{"compound": "gaseous OSiMe3⁻", "system": "singlet, anion of: trimethylsiloxyl radical", "method": "ωB97X-D3(BJ)", "ZPE correction [eV]": 3.062}